When a single Ru adatom on Si(100)-(2×1), with one OH and one H on each dimer, and every OH on the same side of the row (with any surface reaction taken into account) is calculated with r2SCAN+rVV10 (remark: this method missed its lab check; an atom lies within the surface; it reacts with the surface, and a lower structure may well be missing), the atomic binding energy to the surface, referenced to the atom in vacuum (positive if bound) is 5.02 eV. We ran DFT-PBEsol on Al/graphene (single adatom) (before reaction with the surface) (remark: the same calculation in r2SCAN+rVV10 missed its lab check) and found that its atomic binding energy to the surface, referenced to the atom in vacuum (positive if bound) is 1.26 eV. When a single In adatom on a free monolayer of MoS2, with one top S in 16 missing (before reaction with the surface) is calculated with rev-vdW-DF2 (remark: the same calculation in r2SCAN+rVV10 missed its lab check), the atomic binding energy to the surface, referenced to the atom in vacuum (positive if bound) is 2.46 eV. We ran DFT-PBEsol on Cu_1/α-Al₂O₃(0001) (adatom on the bare support) (before reaction with the surface) (remark: the same calculation in r2SCAN+rVV10 missed its lab check) and found that its atomic binding energy to the surface, referenced to the atom in vacuum (positive if bound) is 1.20 eV. We ran rev-vdW-DF2 on a single Cu adatom on bare wurtzite ZnO(10-10) (before reaction with the surface) (remark: the same calculation in r2SCAN+rVV10 missed its lab check) and found that its atomic binding energy to the surface, referenced to the atom in vacuum (positive if bound) is 1.79 eV. When a single Cu adatom on TiN(111) with 1 ML of F occupying the sites of the next N layer (before reaction with the surface) is calculated with DFT-PBEsol (remark: the same calculation in r2SCAN+rVV10 missed its lab check; an idealized termination), the atomic binding energy to the surface, referenced to the atom in vacuum (positive if bound) is 0.07 eV. We ran rev-vdW-DF2 on a single Sb adatom on α-cristobalite SiO2(101) with 4.9 F per nm² (before reaction with the surface) (remark: the same calculation in r2SCAN+rVV10 missed its lab check) and found that its atomic binding energy to the surface, referenced to the atom in vacuum (positive if bound) is 0.16 eV. When a homoepitaxial Ir adatom on Ir(111) (before reaction with the surface) is calculated with r2SCAN+rVV10 (remark: this method missed its lab check), the atomic binding energy to the surface, referenced to the atom in vacuum (positive if bound) is 5.42 eV. When a Bi adatom on Ru(0001) (before reaction with the surface) is calculated with DFT-PBEsol (remark: the same calculation in r2SCAN+rVV10 missed its lab check), the atomic binding energy to the surface, referenced to the atom in vacuum (positive if bound) is 4.57 eV. When a single Al atom adsorbed on the pristine β-Mo₂N(001) surface (before reaction with the surface) is calculated with DFT-PBEsol (remark: the same calculation in r2SCAN+rVV10 missed its lab check), the atomic binding energy to the surface, referenced to the atom in vacuum (positive if bound) is 4.16 eV. We ran DFT-PBEsol on Ru/TiC(100) (single adatom, bare surface) (before reaction with the surface) (remark: the same calculation in r2SCAN+rVV10 missed its lab check) and found that its atomic binding energy to the surface, referenced to the atom in vacuum (positive if bound) is 5.26 eV. When a single Ti adatom on bare AlN(10-10) (unreacted with the surface) is calculated with HSE06+D3(BJ)//r2SCAN+rVV10 (remark: the same calculation in r2SCAN+rVV10 missed its lab check), the atomic binding energy to the surface, referenced to the atom in vacuum (positive if bound) is 3.55 eV. When a single Ru adatom on bare monoclinic HfO2(-111) (unreacted with the surface) is calculated with rev-vdW-DF2 (remark: the same calculation in r2SCAN+rVV10 missed its lab check; rests on an intact structure that is metastable against reacting with the surface), the atomic binding energy to the surface, referenced to the atom in vacuum (positive if bound) is 2.95 eV. We ran r2SCAN+rVV10 on an isolated Al adatom on clean Ta-terminated θ-TaN(0001) (before reaction with the surface) (remark: this method missed its lab check; the program warned about an electronic state; the slab's magnetism may be an artefact) and found that its atomic binding energy to the surface, referenced to the atom in vacuum (positive if bound) is 4.18 eV. When Mo_1/α-MoO₃(010) (adatom on the bare support) (before reaction with the surface) is calculated with rev-vdW-DF2 (remark: the same calculation in r2SCAN+rVV10 missed its lab check), the atomic binding energy to the surface, referenced to the atom in vacuum (positive if bound) is 5.43 eV. We ran r2SCAN+rVV10 on a single Cu atom adsorbed on clean WC(0001) with W as the outermost layer (before reaction with the surface) (remark: this method missed its lab check) and found that its atomic binding energy to the surface, referenced to the atom in vacuum (positive if bound) is 3.82 eV.